Ge3C(11-20) slab (#156), d_slab = 7.1 Å / PBE+D3(BJ) / E_vac − E_CBM: 4.30 eV
ordered GaSe0.5S0.5(110) slab (#31), d_slab = 10.4 Å / PBE0@PBE / theoretical VBM–CBM gap: 2.90 eV
Ga2AlN3 (Imm2), Sn substituting for Ga, 10% Sn / r2SCAN / unit-cell edge length a: 3.183 angstrom / b: 9.555 angstrom / c: 4.498 angstrom / mean dopant-site bond length (CN = 4): 2.103 angstrom / ΔV_atom/V_atom: 3.163 %
Bi2Te2S (R-3m), sheet, 1 layer / PET-OMAD-S+D3(BJ) (machine-learned potential) / frequency of the lowest Γ-point optical mode (negative values denote imaginary frequencies): 39.04 1/cm
SrCaC2O6 (Pmc21) / HSE03 / theoretical VBM–CBM gap: 6.48 eV
Sr2HfSnO6(100) slab (#87), d_slab = 5.8 Å / PBEsol / E_vac − E_CBM: 2.20 eV
PtSiS (P213), neutral Pt vacancy, 24-atom cell, from the pure elements / PBE / formation enthalpy: 4.34 eV
CdZn2S2Se(11-20) slab (#156), d_slab = 7.9 Å / PBE+D3(BJ) / E_vac − E_CBM: 3.96 eV
VO2(R), (100) slab, d_slab = 6.8 Å / PBE (remark: doubtful: it includes the strain energy of another functional's geometry) / surface energy: 0.68 J/m2
MoS2, Fe on the Mo site in a sheet, 1 of 12 replaced / PBE (remark: doubtful) / net magnetic moment of the simulation cell (spin only): 2 μB
CoPtNi(010) slab (#44), d_slab = 8.9 Å / PBE / magnetic moment per atom: 0.97 μ_B/atom
HfNbNO3 (#4) / r2SCAN / unit-cell edge length a: 5.045 angstrom / b: 5.079 angstrom / c: 5.282 angstrom / theoretical density: 8.287 g/cm³ / average nearest-neighbor distance: 2.011 angstrom / angle between the a and c axes of the conventional cell: 99.16 °
Al2NP(11-20) slab (#160), d_slab = 7.0 Å / PBE / surface energy: 0.47 J/m2
Ta3GeSi5 (#5) / PET-OMat-S (machine-learned potential) / mean atomic volume: 15.0 A^3/atom
rock-salt AlAs (Fm-3m), (001) surface, 13.1 Å film / PET-OMAD-S (machine-learned potential) / surface energy: 0.49 J/m2
WPtTe4 (#11) / PBE (remark: doubtful: it includes the strain energy of another functional's geometry) / formation energy from the elements: -0.08 eV per atom